HSE run on Sr2IrGa2 (space group C2/m), neutral Ga vacancy (9-fold site), 30-atom cell, from the pure elements (remark: doubtful: it includes the strain energy of another functional's geometry) finished: defect formation energy = 1.28 eV
SevenNet-l3i5 (machine-learned potential) run on Zn4Se3Te (space group Amm2), neutral Zn vacancy (next to 4 Se), 32-atom cell, from the pure elements finished: defect formation energy = 2.31 eV
PET-OMat-S (machine-learned potential) run on TiNb12Al3 (space group Pmmm, orthorhombic), neutral Al-on-Nb antisite (Al(Nb)) (site 4 of 5), supercell size: 32 atoms, reference: pure elements finished: defect formation energy = -0.19 eV
SG4 run on Hf5TiC2N4 (space group P-3m1, trigonal), neutral Ti-on-Hf antisite (Ti(Hf)) (site 2 of 3), supercell size: 36 atoms, reference: pure elements (remark: doubtful: it includes the strain energy of another functional's geometry) finished: defect formation energy = 0.42 eV
HSE run on Bi2FeAlO6 (space group R-3, rhombohedral), neutral Fe-on-Bi antisite (Fe(Bi)), supercell size: 40 atoms, reference: pure elements (remark: not the ground state; doubtful: it includes the strain energy of another functional's geometry) finished: defect formation energy = -0.28 eV
PET-OMat-S (machine-learned potential) run on Cs2Li2ThSe4 (space group C2/m, monoclinic), neutral Li-on-Se antisite (Li(Se)) (3-fold site), supercell size: 27 atoms, reference: pure elements finished: defect formation energy = 5.12 eV
r²SCAN run on Hf2Zn3In (space group Fmmm), neutral Zn vacancy (next to 6 Hf, 3 In and 2 Zn), 36-atom cell, from the pure elements finished: defect formation energy = 1.98 eV
PET-OMat-S (machine-learned potential) run on Mg2Ni3B (space group R-3m), neutral Mg-on-Ni antisite, 24-atom cell, from the pure elements finished: defect formation energy = 1.56 eV
HSE run on Mo2SiGe3 (space group Cm, monoclinic), neutral Mo-site vacancy (V(Mo)) (next to 8 Ge and 2 Si), supercell size: 36 atoms, reference: pure elements (remark: doubtful: it includes the strain energy of another functional's geometry) finished: defect formation energy = 3.09 eV
r2SCAN+D3(BJ)-ATM run on CuIn2S2Se2 (space group C2), neutral Se-on-Cu antisite, 35-atom cell, from the pure elements (remark: doubtful: it includes the strain energy of another functional's geometry) finished: defect formation energy = 1.36 eV
r²SCAN run on RbIO2F2 (space group Pca21, orthorhombic), neutral F-site vacancy (V(F)) (3-fold site), supercell size: 24 atoms, reference: pure elements finished: defect formation energy = 3.68 eV
GGA-PBEsol run on La2Ag3CuSn4 (space group P-4m2, tetragonal), neutral Sn-site vacancy (V(Sn)) (site 2 of 3), supercell size: 30 atoms, reference: pure elements (remark: doubtful) finished: defect formation energy = 1.28 eV
HSE run on RbAu3Si (space group R3, rhombohedral), neutral Au-on-Si antisite (Au(Si)), supercell size: 35 atoms, reference: pure elements (remark: doubtful: it includes the strain energy of another functional's geometry) finished: defect formation energy = 1.56 eV
MS-PBEl run on Cr2Rh3 (space group I4/mmm), neutral He interstitial, 25-atom cell, Cr-rich (remark: doubtful: it includes the strain energy of another functional's geometry) finished: defect formation energy = 4.66 eV
r²SCAN run on La5AgTe8 (space group I-4, tetragonal), neutral Te-site vacancy (V(Te)) (site 1 of 2), supercell size: 28 atoms, reference: pure elements (remark: doubtful) finished: defect formation energy = 2.71 eV
PET-OMat-S (machine-learned potential) run on LaFe4Al8 (space group I4/mmm), neutral Fe vacancy, 26-atom cell, from the pure elements finished: defect formation energy = 1.78 eV